First-principles data

(101̄0)-oriented hexagonal Hf₅Sb₃ surface (space group #193) by r²SCAN -> E_vac − EF 4.20 eV
(112)-oriented orthorhombic AlIrSc surface (space group #62) by r²SCAN -> E_vac − EF 3.94 eV
(101̄2)-oriented hexagonal TaLaSi₃ surface (space group #194) by r²SCAN -> E_vac − EF 4.00 eV
(021)-oriented orthorhombic EuI₃ surface (space group #63) by r2SCAN+rVV10 -> E_vac − EF 6.49 eV